Calculated properties

Pd substituting for Ag in BaAg2Al (P63/mmc) (1 in 16) was studied in r²SCAN, where its lattice constant a equals 4.611 Å, its lattice constant c equals 11.61 Å, its mean distance from the doped site to its 6 nearest neighbours equals 2.708 Å and its change in volume per atom equals -0.668 %.
Within r²SCAN, a substitutional lead impurity at the ruthenium site in B2 TiRu (doped with 6.25% lead) is found to have a lattice constant a of 3.089 Å, a mean distance from the doped site to its 8 nearest neighbours of 2.780 Å and a change in volume per atom of 2.219 %.
A substitutional gold impurity at the rhodium site in Y2Ir3Rh (No. 166) (1/4 substitution) was studied in r²SCAN, where its lattice constant a equals 5.353 Å, its lattice constant c equals 13.05 Å, its mean distance from the doped site to its 6 nearest neighbours equals 2.712 Å and its change in volume per atom equals 0.877 %.
Within r²SCAN, a substitutional titanium impurity at the scandium site in Mg2ScPd (No. 63) (1/6 substitution) is found to have a lattice constant a of 3.601 Å, a lattice constant b of 10.23 Å, a lattice constant c of 8.638 Å, a mean distance from the doped site to its 13 nearest neighbours of 3.137 Å and a change in volume per atom of -1.248 %.
ordered InP0.625As0.375 (No. 156) was studied in r²SCAN, where its lattice constant a equals 4.221 Å and its lattice constant c equals 27.75 Å.
LaCu4P3 (P4/mmm) was studied in r²SCAN, where its lattice constant a equals 3.874 Å and its lattice constant c equals 8.419 Å.
ordered In0.5Ga0.5BN2 (No. 121) was studied in r²SCAN, where its lattice constant a equals 4.084 Å and its lattice constant c equals 8.823 Å.
Within HSE06, Mg3CdSn2O8 (Imm2) is found to have a lattice constant a of 6.142 Å, a lattice constant b of 6.297 Å and a lattice constant c of 8.767 Å.
A substitutional sulfur impurity at the phosphorus site (site 4 of 5) in ordered NbAs0.125P0.875 (No. 38) (1/14 substitution) was studied in r²SCAN, where its lattice constant a equals 3.344 Å, its lattice constant b equals 6.723 Å, its lattice constant c equals 22.97 Å, its mean distance from the doped site to its 6 nearest neighbours equals 2.541 Å and its change in volume per atom equals -0.189 %.
Ba2SrAg6 (No. 191) was studied in r²SCAN, where its lattice constant a equals 8.372 Å and its lattice constant c equals 4.253 Å.
Within r²SCAN, Y9Sn3PTe5 (No. 5) (near pair) is found to have a lattice constant a of 14.44 Å, a lattice constant b of 13.01 Å, a lattice constant c of 12.33 Å and a shortest distance between the two P atoms of 4.251 Å.
rhombohedral SrUO4 was studied in PBEsol, where its lattice constant a equals 3.891 Å and its lattice constant c equals 18.47 Å. In experiments on it, a = 3.99, c = 18.37 Å.
Ag2LiPO4 (No. 82) was studied in r²SCAN, where its lattice constant a equals 4.892 Å, its lattice constant c equals 8.159 Å, its density equals 5.404 g/cm³, its mean distance to the nearest neighbour equals 1.802 Å and its mean distance from Ag to its 4 nearest neighbours equals 2.385 Å.
TaW5Mo6 (No. 71) was studied in r²SCAN, where its lattice constant a equals 4.477 Å, its lattice constant b equals 6.336 Å, its lattice constant c equals 13.46 Å, its density equals 14.58 g/cm³, its mean distance to the nearest neighbour equals 2.730 Å and its shortest distance between two atoms equals 2.723 Å.
Within PBEsol, Cd substituting for Ga in Nb5GaSb2 (C2/c) (1 in 4) is found to have a lattice constant a of 11.74 Å, a lattice constant b of 10.53 Å, a lattice constant c of 5.204 Å, a mean distance from the doped site to its 10 nearest neighbours of 2.805 Å and a change in volume per atom of 0.976 %.
Within r²SCAN, chalcopyrite ZnSnAs2 is found to have a lattice constant a of 5.871 Å and a lattice constant c of 11.74 Å. In the lab, it shows a = 5.852, c = 11.705 Å (tetragonal).
Within r²SCAN, a substitutional sulfur impurity at the boron site in Mn2FeB2 (No. 127) (doped with 12.5% sulfur) is found to have a lattice constant a of 5.562 Å, a lattice constant c of 3.059 Å, a mean distance from the doped site to its nearest neighbour of 1.986 Å and a change in volume per atom of 5.972 %.
A substitutional cobalt impurity at the copper site (site 1 of 2) in La3Cu2BiO8 (No. 99) (1/4 substitution) was studied in r²SCAN, where its lattice constant a equals 3.985 Å, its lattice constant c equals 12.60 Å, its mean distance from the doped site to its 4 nearest neighbours equals 1.931 Å and its change in volume per atom equals 0.513 %.
Within r²SCAN, ordered Cd0.6Zn0.4S0.4Te0.6 (No. 8) is found to have a lattice constant a of 7.463 Å, a lattice constant b of 4.309 Å and a lattice constant c of 17.92 Å.
Within r²SCAN, TiTa2W8 (No. 12) is found to have a lattice constant a of 16.27 Å, a lattice constant b of 3.175 Å, a lattice constant c of 7.155 Å, a density of 17.54 g/cm³, a mean distance to the nearest neighbour of 2.733 Å and a β of the conventional cell of 105.5 °.
Within rVV10, a substitutional selenium impurity at the tellurium site (site 1 of 3) in Sb4Te3 (No. 166) (doped with 16.7% selenium) is found to have a lattice constant a of 4.372 Å, a lattice constant c of 84.01 Å, a mean distance from the doped site to its 6 nearest neighbours of 3.092 Å and a change in volume per atom of -2.107 %.
SrZn (No. 62) was studied in r²SCAN, where its lattice constant a equals 8.837 Å, its lattice constant b equals 4.575 Å and its lattice constant c equals 6.221 Å.
Within r²SCAN, a substitutional rhenium impurity at the tin site in rock salt SnTe (1/16 substitution) is found to have a lattice constant a of 6.307 Å, a mean distance from the doped site to its 6 nearest neighbours of 2.769 Å and a change in volume per atom of -3.040 %.
A substitutional indium impurity at the tin site in NiSnSb (No. 166) (doped with 12.5% indium) was studied in r²SCAN, where its lattice constant a equals 4.509 Å, its lattice constant c equals 21.16 Å, its mean distance from the doped site to its 4 nearest neighbours equals 2.761 Å and its change in volume per atom equals -0.524 %.